r2SCAN predicts that a Zr_Zn center in Zn3MgSe4 in #215 (alloy with ordered site occupancies) has a nearest-neighbour Zr–Se distance, charge state +1 of 2.62 Å, a displacement of Zr from the lattice site in charge state +1 of 0.02 Å, a nearest-neighbour Zr–Se distance, charge state 0 of 2.68 Å and a displacement of Zr from the lattice site in charge state 0 of 0.02 Å.